First-principles data

Compound; Symmetry; Method; Result
BaSr2UO6; Pc; r²SCAN shifted to the HSE06 gap; "refractive index at long wavelengths 1.91; electronic permittivity 3.66; refractive index at 589 nm 1.95; birefringence at long wavelengths 0.021; birefringence at 589 nm 0.022; Abbe number 35"
Nb8ZrHf3; R3m, No. 160; r2SCAN; "log moment slope with log volume 15.3; hydrostatic bulk modulus 147 GPa"
ReBrCl3; C2/m, No. 12; r²SCAN+rVV10; "electron density of states mass 4.2 m_e; effective density of conduction states at 300 K 2.2e+20 per cm³; distance to the next conduction band of its spin 0.04 eV; hole mass 5.5 m_e; hole density of states mass 11 m_e; effective density of valence states at 300 K 9.1e+20 per cm³"
Ni2RhSe6; C2/m; r²SCAN+rVV10; "colour CIELAB (L*) 80; colour CIELAB (a*) 2; colour CIELAB (b*) 3; colour CIELAB (C*) 4"